{"compound": "N3OsSr2", "space_group": "Immm", "method": "r²SCAN", "ωp,max/ωp,mid (r2SCAN)": 6.5}
{"compound": "Sb2(AsO4)(PO4)", "space_group": "P21/m", "method": "r²SCAN", "E_f [eV per atom]": -1.7}
{"compound": "AuBiSr2", "space_group": "I4/mmm", "method": "r2SCAN+rVV10", "E_f [eV per atom]": -0.9}
{"compound": "AgIIn2Te3", "space_group": "Cm", "system": "temperature: 300", "method": "Boltzmann equation in PET-MAD, on a structure that the potential relaxed and DFT didn't", "off-diagonal fraction κOD/κL at 300 K (phonon Boltzmann transport, MLFF) [%]": 5, "four-phonon scattering fraction for heat-carrying phonons at 300 K (BTE, MLIP) [%]": 25, "phonon mean free path at which the normalized cumulative κL reaches 0.5 (BTE with an MLFF, T = 300 K) [nm]": 36.1}
{"compound": "calcium thioaluminate", "space_group": "I-4", "method": "r²SCAN", "density ρ [g/cm^3]": 2.28, "energy above the convex hull of competing phases [meV atom⁻¹]": 49, "cohesive energy (E_coh) [eV per atom]": 4.60}
{"compound": "Ca2Cu", "space_group": "Pnma", "method": "r2SCAN+rVV10", "E_f [eV per atom]": -0.1}
{"compound": "cadmium metaarsenate", "space_group": "P-31m", "method": "DD-r2SCANH with spin-orbit coupling", "lowest direct band-to-band transition energy minus band gap in DD-r2SCANH [eV]": 0.47}
{"compound": "Li4PdPt3H4", "space_group": "P4/mmm", "method": "vdW-DF-cx", "computed bandgap [eV]": 0.0}
{"compound": "BCV2", "space_group": "Cmcm", "method": "r²SCAN", "average volume per atom [Å³/atom]": 9}
{"compound": "Ba2HgO6W", "space_group": "R-3", "method": "r²SCAN", "density ρ [g/cm^3]": 8.31, "energy above the convex hull of competing phases [meV atom⁻¹]": 39, "cohesive energy (E_coh) [eV per atom]": 5.36}
{"compound": "In4K", "space_group": "I4/mmm", "method": "r²SCAN", "E_f [eV per atom]": -0.3}
{"compound": "CO8Rb3V", "space_group": "Cm", "method": "r²SCAN", "average volume per atom [Å³/atom]": 17}